## Al2B4N3P3 (space group #21), neutral N vacancy (VN) (next to 2 B), 48 atoms per supercell
DFT-LDA results
remark: doubtful
cell spin magnetic moment: 0.369 μB
maximum spin magnetic moment on a single atom: 0.089 μB

## Hg2Zn5S4Se3 (space group #8), neutral S vacancy (VS) (site 2 of 4), 42 atoms per supercell
r2SCAN meta-GGA results
mean outward NN displacement Δr around the defect: -0.196 Å
largest displacement magnitude among host-lattice atoms: 0.737 Å

## Pb2Ge5Se5Te2 (space group Imm2)
HSE06 hybrid DFT results
theoretical electronic band gap: 0.57 eV

## PbCdSn2Se4 (space group #6), neutral Sn vacancy (VSn) (site 1 of 2), 32 atoms per supercell
r²SCAN+rVV10 results
mean outward NN displacement Δr around the defect: 0.106 Å
largest displacement magnitude among host-lattice atoms: 0.396 Å

## Ba3Au9Sn2 (space group #12), neutral Ba vacancy (VBa) (18-fold site), 28-atom simulation cell, with respect to the elemental phases
optPBE-vdW results
remark: doubtful: it includes the strain energy of another functional's geometry
ΔEf: 3.66 eV

## RbSr2TaO5 (space group #71), (010) facet, 12.5 Å thick film
HSE06 hybrid DFT results
average distance from each atom to its closest neighbor: 2.174 Å
distance between the top and bottom atomic planes of the slab: 11.57 Å
smallest interatomic separation: 1.910 Å

## KLuO2 (space group #166), (11-20) facet, 6.7 Å thick film
HSE06 hybrid DFT results
theoretical direct band gap: 3.443 eV

## Y2Pt3CuGe4 (space group #115), neutral Cu on the Y site (CuY), 30-atom simulation cell, with respect to the elemental phases
r²SCAN+SOC results
remark: doubtful: it includes the strain energy of another functional's geometry
ΔEf: 4.53 eV

## YNi4In (space group #216), Fe substituting for Ni (FeNi), 1 out of 16
r2SCAN meta-GGA results
density of states within about 0.4 eV of the Fermi energy: 0.730 states/eV per atom
spin polarization near EF: -10.29 %
maximum spin magnetic moment on a single atom: 2.942 μB

## Ta2CN (space group #156), (11-20) facet, 8.1 Å thick film
r2SCAN meta-GGA results
theoretical electronic band gap: 0.00 eV

## RuAs3 (space group #2), (001) facet, 3.9 Å thick film
SevenNet-l3i5 (machine-learned potential) results
surface energy σ: 0.63 J/m^2

## ZrS2Br2 (space group C2/m), sheet, 2 layers
HISS results
VBM depth below vacuum: 7.13 eV

## CaPd7 (space group #225), neutral Pd vacancy (VPd) (next to 2 Ca and 10 Pd), 32-atom supercell, Pd-rich conditions
r2SCAN meta-GGA results
remark: doubtful
ΔEf: 1.01 eV

## BaRhBiO6 (space group #149), (11-20) facet, 10.8 Å thick film
DFT (PBEsol) results
magnetic moment per atom: 0.11 μB per atom

## NbCoGe (space group F-43m), (110) surface, 14.0 Å film
r²SCAN+rVV10 results
remark: doubtful: the gap is so narrow that the bands may be crossed or inverted
theoretical direct band gap: 0.139 eV

## ScAs3S6 (space group #11), Si substituting for As (SiAs) (site 3 of 3), 1 out of 12
optB88-vdW results
remark: doubtful: it includes the strain energy of another functional's geometry
substitution energy: -0.17 eV

## FrCuCl3 (space group C2/c)
r²SCAN+rVV10 results
maximum spin magnetic moment on a single atom: 0.582 μB

## TiPd2In (space group P63/mmc)
PET-MAD-S 1.6 (machine-learned potential) results
C44: 34.24 GPa
Poisson's ratio νH in the Hill approximation: 0.358
longitudinal sound speed in the polycrystalline material: 4.544 km/s
transverse acoustic velocity vT in polycrystalline form: 2.136 km/s
Debye temperature ΘD from the average sound velocity: 277.1 K

## Cu3Al (space group #156), (11-20) facet, 4.0 Å thick film
r²SCAN+D4 results
vacuum work function: 4.60 eV

## Ta4Nb4Co (space group #139)
r2SCAN meta-GGA results
ρ_calc: 12.42 g/cc
average distance from each atom to its closest neighbor: 2.775 Å
length of lattice vector a: 9.648 Å
cell parameter along the c axis: 3.317 Å
average distance d_avg from Ta to the 14 nearest atoms: 3.017 Å
average distance d_avg from Nb to the 14 nearest atoms: 2.996 Å

## silicon monophosphide (space group #164), neutral Si self-interstitial (Si(i)), 36-atom supercell, P-rich conditions
PET-OMat-S+D3(BJ) (machine-learned potential) results
ΔEf: 2.49 eV

## inverse Heusler Fe2CoGe, Ru substituting for Ge (RuGe), 1 out of 8
DFT (PBEsol) results
substitution energy: 1.56 eV

## RuNi4Ga5 (space group #123)
r²SCAN-L results
density of states within about 0.2 eV of the Fermi energy: 0.477 states/eV per atom

## TaNbN2 (space group P-62m)
HSE06 hybrid DFT results
density of states within about 0.4 eV of the Fermi energy: 0.030 states/eV per atom